{"formula": "Ba3Ag2Zn4 (110) surface", "sg": "C2/m", "case": "8.6 Å film", "xc": "r2SCAN", "density of states within about 0.2 eV of the Fermi level [states/eV per atom]": 0.644}
{"formula": "LaPtPdIn (11-20) surface", "sg": "R3m", "case": "6.9 Å film", "xc": "r2SCAN+SOC", "density of states within about 0.2 eV of the Fermi level [states/eV per atom]": 0.608}
{"formula": "Ta3W2C5 (010) surface", "sg": "Immm", "case": "4.4 Å film", "xc": "r2SCAN+D3(BJ)", "density of states within about 0.2 eV of the Fermi level [states/eV per atom]": 0.454}
{"formula": "ScTiNi", "sg": "P-62m", "xc": "r2SCAN", "density of states within about 0.2 eV of the Fermi level [states/eV per atom]": 0.620}
{"formula": "HfTi2Al4", "sg": "I4/mmm", "xc": "SOGGA", "density of states within about 0.2 eV of the Fermi level [states/eV per atom]": 0.719}
{"formula": "9R lithium metal (0001) surface", "case": "5.0 Å film", "xc": "TASK", "density of states within about 0.2 eV of the Fermi level [states/eV per atom]": 0.459}
{"formula": "ZrNi5B2 (100) surface", "sg": "Immm", "case": "8.4 Å film", "xc": "vdW-DF3-opt2", "density of states within about 0.2 eV of the Fermi level [states/eV per atom]": 0.530}
{"formula": "LiPdH (110) surface", "sg": "P4/mmm", "case": "21.4 Å film", "xc": "HSE06", "density of states within about 0.2 eV of the Fermi level [states/eV per atom]": 0.109}
{"formula": "IrRh3", "sg": "I4/mmm", "xc": "MS-B86bl", "density of states within about 0.2 eV of the Fermi level [states/eV per atom]": 1.093, "mean Fermi velocity [10⁵ m/s]": 5.006}
{"formula": "MgNiIn (010) surface", "sg": "Pnma", "case": "10.7 Å film", "xc": "r2SCAN", "density of states within about 0.2 eV of the Fermi level [states/eV per atom]": 0.476}
{"formula": "CoCuSn4", "sg": "R-3m", "case": "(11-20) surface, 4.4 Å film", "xc": "r2SCAN+rVV10", "density of states within about 0.2 eV of the Fermi level [states/eV per atom]": 0.681}
{"formula": "Sn", "sg": "Pa-3", "xc": "r2SCAN", "density of states within about 0.2 eV of the Fermi level [states/eV per atom]": 0.566}
{"formula": "YSc2N (11-20) surface", "sg": "R-3m", "case": "8.1 Å film", "xc": "r2SCAN", "density of states within about 0.2 eV of the Fermi level [states/eV per atom]": 1.007}
{"formula": "CoAl12 (001) surface", "sg": "Im-3", "case": "3.7 Å film", "xc": "LDA", "remark": "doubtful: the k-mesh, or the interpolation on it, may be too coarse", "density of states within about 0.2 eV of the Fermi level [states/eV per atom]": 0.549}
{"formula": "PdCuZnAl", "sg": "F-43m", "xc": "BEEF-vdW", "density of states within about 0.2 eV of the Fermi level [states/eV per atom]": 0.274, "mean Fermi velocity [10⁵ m/s]": 11.69}
{"formula": "BaPd2InAl", "sg": "P4/nmm", "case": "(100) surface, 9.1 Å film", "xc": "WC", "density of states within about 0.2 eV of the Fermi level [states/eV per atom]": 0.603}
{"formula": "Nb2WS5Se", "sg": "Cm", "xc": "r2SCAN", "density of states within about 0.2 eV of the Fermi level [states/eV per atom]": 0.604}
{"formula": "Mo2CoB2", "case": "(100) film, about 11 Å thick, with Ni for the outermost Co", "xc": "HSE06", "density of states within about 0.2 eV of the Fermi level [states/eV per atom]": 0.417}
{"formula": "Zr2VS4Te2", "sg": "Cm", "case": "sheet, 2 layers", "xc": "GAM", "density of states within about 0.2 eV of the Fermi level [states/eV per atom]": 0.564, "spin polarisation near the Fermi level [%]": 78.50, "largest spin moment on one atom [μB]": 1.700}
{"formula": "CuSn2 (110) surface", "sg": "Fm-3m", "case": "11.3 Å film", "xc": "BEEF-vdW", "remark": "doubtful", "density of states within about 0.2 eV of the Fermi level [states/eV per atom]": 0.519}
{"formula": "W2N3 (ditungsten trinitride)", "sg": "P6_3/mmc", "case": "sheet, 2 layers", "xc": "optB88-vdW", "density of states within about 0.2 eV of the Fermi level [states/eV per atom]": 0.399}
{"formula": "SrLa2Ag", "sg": "P4mm", "xc": "HSE06", "density of states within about 0.2 eV of the Fermi level [states/eV per atom]": 1.109}
{"formula": "Nb2WSi2", "sg": "P4/mbm", "xc": "HISS+SOC", "density of states within about 0.2 eV of the Fermi level [states/eV per atom]": 0.397}
{"formula": "Ta2AuAl (110) surface", "sg": "P4/mmm", "case": "8.1 Å film", "xc": "BEEF-vdW", "density of states within about 0.2 eV of the Fermi level [states/eV per atom]": 0.594}